Si(100)-(2×1), with one NH2 and one H on each dimer, and every NH2 on the same side of the row, C atom (in C5H8O2; bonded to 3 H and C; one of 2 alike) of reacted acetylacetone (enol) (inserted into a surface Si-Si bond), coverage 0.85 per nm² by PBEsol ΔSCF on r2SCAN+rVV10 geometries (remark: other products may be lower) -> C 1s BE (vs. E_vac of the adsorbate-free surface, one-point calibration to experiment) 289.38 eV
adsorbate-free Rh(111), C atom (in CH3; bonded to 3 H, and to 2 Rh of the surface; one of 2 alike) of reacted SiMe3(NHSiMe3) (split into C4H13NSi2 (on Rh) and 2 × CH3 (on Rh)), coverage = 1.01/nm2 by RPBE ΔSCF on r2SCAN+rVV10 geometries (remark: its lab check passed, but had no case like this; other products may be lower) -> BE(C 1s) relative to the Fermi edge with single-line experimental calibration 284.02 eV